Simulation summary

## thermal ALD of TiSi2 on Si-terminated C49-TiSi2(021) (axes a < c < b) from Ti(N(CH3)2)4, then SiH4, then H2, doses: 10 Pa for 2 s then 100 Pa for 10 s then 100 Pa for 10 s, with 5 s purges
a mean-field microkinetic model on optB88-vdW//rev-vdW-DF2 (worse than guessing on published processes) results
remark: this model missed its lab check; the model has no sink for the precursor's carbon, so any that stays limits growth; no growth of TiSi2, with solid Si3N4 favoured; that may be false, as this functional puts deposition too far uphill
net growth per cycle (GPC) of Si at 200 °C: 0.00 atoms/nm²
net growth per cycle (GPC) of Ti at 200 °C: 0.00 atoms/nm²
net growth per cycle (GPC) of Si at 300 °C: 0.00 atoms/nm²
net growth per cycle (GPC) of Ti at 300 °C: 0.00 atoms/nm²
net growth per cycle (GPC) of Si at 400 °C: 0.010 atoms/nm²
net growth per cycle (GPC) of Ti at 400 °C: 0.0052 atoms/nm²

## WOCl₄/SiHCl₃/H₂ thermal ALD of WSi₂ (dosed in that order) on Si-terminated t-WSi₂(112) (t = tetragonal), doses: 10 Pa for 2 s then 100 Pa for 10 s then 100 Pa for 10 s, with 5 s purges
a mean-field microkinetic model on RPBE//rev-vdW-DF2 (worse than guessing on published processes) results
remark: this model missed its lab check; some by-products' volatility is assumed; saturation is unsure, as dense layers rebuild the surface; no growth of WSi2, with solid SiO2 favoured; that may be false, as this functional puts deposition too far uphill; not yet steady
net growth per cycle (GPC) of Si at 300 °C: -0.070 atoms/nm²
net growth per cycle (GPC) of W at 300 °C: 0.026 atoms/nm²

## CpTa(CO)4/SiH₃N(CH₃)₂ thermal ALD process for TaSi₂ on Si-terminated TaSi₂(101̄2), doses: 10 Pa for 2 s then 100 Pa for 10 s, with 5 s purges
a mean-field microkinetic model on RPBE//rev-vdW-DF2 (worse than guessing on published processes) results
remark: this model missed its lab check; the model has no sink for the precursor's carbon, so any that stays limits growth; saturation is unsure, as dense layers rebuild the surface; no growth of TaSi2; that may be false, as this functional puts deposition too far uphill
net growth per cycle (GPC) of Si at 100 °C: 0.00 atoms/nm²
net growth per cycle (GPC) of Ta at 100 °C: 0.00 atoms/nm²
net growth per cycle (GPC) of Si at 200 °C: 0.00 atoms/nm²
net growth per cycle (GPC) of Ta at 200 °C: 0.00 atoms/nm²
net growth per cycle (GPC) of Si at 300 °C: 0.00 atoms/nm²
net growth per cycle (GPC) of Ta at 300 °C: 0.00 atoms/nm²